Calculated properties

Q: What does optB88-vdW//rev-vdW-DF2 give for MoO2(acac)2 adsorbed on Mo(110) precovered with 9.1 NH per nm² (1.75 nm² cell, acac: acetylacetonate) (remark: the same calculation in rev-vdW-DF2 missed its lab check on clean surfaces; the layer rearranges into a higher form than its reference, and a lower one may exist; an adsorbed state may be short-lived; the layer has a lower arrangement that the search missed)?
A: The change in adsorption energy from the clean surface (positive if weaker) is 1.19 eV.

Task: estimate the PBEsol on HSE06 geometries result for a Rh_Ge center in rutile GeO2 (charge +1, spin 1, about D2h symmetry, nucleus: Ge with 6 O at 1.85 to 1.91 Å, 2.93 Å from the atom with the most spin, mean of 2 alike) (remark: the isotropic part lacks core polarization).
Answer: isotropic ⁷³Ge hyperfine coupling a 3.68 MHz and axial ⁷³Ge hyperfine coupling b (A∥ = a + 2b) -0.04 MHz

Q: What does RPBE//rev-vdW-DF2 give for the reaction Sc(Me-amd)3* → Sc(CH3NC(CH3)NCH2)(Me-amd)2* + H* on Al/Sc-terminated Al3Sc(111) precovered with 10.3 Sc per nm² (2.03 nm² cell, Me-amd: N,N'-dimethylacetamidinate) (remark: the barrier may be too high, as the path starts above the reactants' lowest state; the surface itself rearranges; it binds differently on the clean surface)?
A: The energy of the transition state less that on the clean surface, both relative to the gas is -3.19 eV.

Q: What does binary-encounter-Bethe (BEB) theory on G0W0 levels//ωB97X-D3(BJ) give for gaseous Sn(NEtMe)4 (name: tetrakis(ethylmethylamido)tin) (remark: this method missed its lab check)?
A: The peak total electron-impact ionization cross section is 51.1 Å².

Task: estimate the r²SCAN+rVV10 result for the etch step (*O)3Si(OH) + H2O(g) → (*O)2Si(OH)2 + *OH (H2O breaking the Si-O back bond, with a neighbouring group of the surface as the proton's relay) on SiO2 (amorphous, free surface OH: 1.4 nm⁻²) (scission of the 1.63 Å bond at the Si with starting Si-O bonds of 1.62, 1.63, 1.65 and 1.66 Å, in-plane cell area 1.45 nm²) (remark: one patch of a glass that a learned potential made; one site of one small amorphous model; other bonds change too; the surface is metastable, as it has a lower form).
Answer: calculated gap of the thin slab with its surface states (with the products adsorbed) 5.94 eV

Task: estimate the CCSD(T)//ωB97X-D3(BJ) result for the gas-phase dissociative ionization e⁻ + FeCpH(CO) → FeCpH⁺ (rearranged) + CO + 2 e⁻ (remark: not checked against measurements; some of this molecule's thresholds have a large triples correction).
Answer: thermochemical threshold energy at 0 K 8.95 eV

Q: What does r²SCAN with half a core hole give for an O atom (neighbours Zn at 1.97 Å (which has 4 O), Zn at 2.01 Å (4 O), Zn at 2.01 Å (4 O), Zn at 2.10 Å (4 O); 2.02 Å from the defect) at an O vacancy (charge +2; the missing O was bonded to 4 Zn; nearest metals Zn at 1.9 Å, Zn at 2.0 Å, Zn at 2.1 Å, Zn at 2.9 Å and Zn at 3.3 Å) in amorphous indium zinc oxide with an atomic In:Zn ratio of 1:5 (1 eV smearing, energy calibration from the experimental ZnO peak position) (remark: such values missed their lab check; a learned potential made the glass)?
A: The onset of the O K-edge absorption (where the cross-section reaches 0.25 Mb) is 531.76 eV, the centroid of the O K-edge absorption (over 528 to 548 eV) is 538.57 eV, the peak energy of the O K-edge absorption (1st of 3 peaks) is 535.9 eV, the peak energy of the O K-edge absorption (2nd of 3 peaks) is 543.5 eV and the peak energy of the O K-edge absorption (3rd of 3 peaks) is 546.8 eV.

Q: What does ωB97M-V/SMD//B3LYP-D4 give for the aqueous cleavage of the Si-O bond of Si(OH)3-OB(OH)3⁻ (a cluster model of borosilicate glass) by two HF (3 more waters included explicitly, 1 mol dm⁻³ etchant with its components already associated, proceeds associatively) (remark: this method missed its lab check)?
A: The gas-phase electronic part of the Gibbs energy barrier at 25 °C is 76.4 kJ/mol, the continuum solvation part of the Gibbs energy barrier at 25 °C is -24.3 kJ/mol, the zero-point part of the Gibbs energy barrier at 25 °C is 2.9 kJ/mol, the thermal enthalpy part of the Gibbs energy barrier at 25 °C is -0.6 kJ/mol and the entropic (-TΔS) part of the Gibbs energy barrier at 25 °C is 2.1 kJ/mol.

Q: What does r²SCAN ΔSCF give for an In atom (neighbours O at 2.12, 2.12, 2.16, 2.19, 2.33 and 2.46 Å; nearest metal Zn at 3.23 Å; 3.67 Å from the defect) at interstitial H (charge +1; as a hydroxyl; nearest metals Ga at 2.3 Å, In at 2.5 Å, Ga at 2.8 Å, In at 2.9 Å and Zn at 3.0 Å) in amorphous In-Ga-Zn-O (In:Ga:Zn = 5:1:3) (remark: not checked against measurements; a learned potential made the glass; includes a lasting rearrangement of the glass; without the cell's charged background, about 0.2 eV higher per unit of positive charge)?
A: The core-level In 3d binding-energy shift (relative to its element's mean in the defect-free film) is -0.20 eV.

Q: What does rev-vdW-DF2 give for atomic oxygen incorporated interstitially just below the (10-11)-oriented Ru surface (weakest-bound of 3 O_ads per cell (4.5 nm⁻²) taken to its lowest-energy O_sub site ≤ 2.15 Å deep, the rest remaining O_ads)?
A: The height of O above the clean surface's top atoms is -0.72 Å, the distance from O to the nearest Ru is 1.89 Å, the distance from O to the nearest other O of the layer is 3.47 Å and the Bader charge of O is -0.94 e.

Task: estimate the transition-state theory on RPBE with r²SCAN+rVV10's prefactor result for a single iron adatom at an A-type step, with its square microfacet, on Au(111) (remark: the same calculation in r2SCAN+rVV10 missed its lab check on barriers; the adatom is metastable, as it's lower once it enters or rearranges the surface; the prefactor is assumed, and may be tenfold off; only a scale, as the barrier is under 3 kT).
Answer: rate per path of descending the step by exchange (25 °C) 1.8e+12 s⁻¹, rate per path of descending the step by exchange (100 °C) 1.9e+12 s⁻¹, rate per path of descending the step by exchange (250 °C) 1.9e+12 s⁻¹ and rate per path of descending the step by exchange (400 °C) 2e+12 s⁻¹

Task: estimate the r²SCAN molecular dynamics result for one impact of a neutral 15 eV Ar atom on (100)-oriented Si slab with a 2×1 reconstruction and every dimer atom singly terminated by F (impinging along the normal, 0.1 Å off the middle of the widest gap between top atoms, lateral distances 1.89 Å to Si sitting 1.2 Å below the top and 0.15 Å to Si sitting 2.5 Å below the top, 0 K slab, depths referenced to the host's top atom (positive below, negative above)) (remark: one trajectory, not a mean).
Answer: distance from the projectile to its nearest atom (at 1.3 fs) 3.29 Å, distance from the projectile to its nearest atom (at 8.9 fs) 2.97 Å, distance from the projectile to its nearest atom (at 16.6 fs) 2.77 Å, distance from the projectile to its nearest atom (at 24.2 fs) 2.72 Å, distance from the projectile to its nearest atom (at 31.9 fs) 2.77 Å and distance from the projectile to its nearest atom (at 39.9 fs) 2.38 Å

Task: estimate the r²SCAN+rVV10 result for the etch step (*N)2(*NH)SiF + HF(g) + HF(g) → (*N)(*NH)SiF2 + *NH + HF(g) (HF breaking the Si-N back bond (to *N), with a second HF as the proton's relay) on a-Si3N4 with 4.3 NH2/nm² and 4.3 NH/nm² (reacting Si: initial d(Si-F) = 1.61 Å, d(Si-N) = 1.70, 1.78, 1.82 Å, 1.78 Å bond broken, 1.16 nm² supercell) (remark: its edge-sharing tetrahedra may be unusually reactive; one patch of a glass that a learned potential made; one site of one small amorphous model; the surface is metastable, as it has a lower form).
Answer: zero-point correction to the reaction energy (from the separated reactants to the separated products) 0.15 eV

Q: What does r²SCAN on HSE06 geometries give for the N_O–Li_Mg center in MgO (charge +3, spin 1/2, about Cs symmetry, nucleus: Mg with 6 O at 1.97 to 2.15 Å and 1 N at 2.46 Å, 2.46 Å from the atom with the most spin)?
A: The quadrupole coupling eQVzz/h of ²⁵Mg is 2.94 MHz and the net spin on the atom (in its Voronoi cell) is 0.004 electrons.

Q: What does ωB97M-V/C-PCM//B3LYP-D4 give for NH3-assisted hydrolysis of the Si-O bond in Si(OH)3-OB(OH)2 (a borosilicate glass cluster model) in aqueous solution (with 3 extra explicit water molecules and 1 M etchant, via an associative route) (remark: this method missed its lab check)?
A: The Gibbs energy barrier at 25 °C (largest rise from the reactants or any minimum reached first) is 55.7 kJ/mol and the log10 of the Eyring rate per bond in s⁻¹ (25 °C, 1 mol/L of etchant) is 3.0.

Task: estimate the DFT (r2SCAN) result for an H atom (neighbours Ga at 1.58 Å (which has 3 O), Zn at 1.89 Å (3 O); nearest O at 2.60 and 2.63 Å) at an O vacancy holding one H (charge -1; as H on metal; the missing O was bonded to 2 Ga and 1 Zn; nearest metals Zn at 1.8 Å, Ga at 1.9 Å, Ga at 2.1 Å, Zn at 2.7 Å and Ga at 3.4 Å) in amorphous gallium zinc oxide with an atomic Ga:Zn ratio of 1:2 (remark: such values missed their lab check, which had only other elements; a learned potential made the glass; metals trap two of the electrons, and in HSE06 such forms are almost never as stable as charge +1).
Answer: quadrupole coupling C_Q of ²H 0.076 MHz and field-gradient asymmetry η 0.19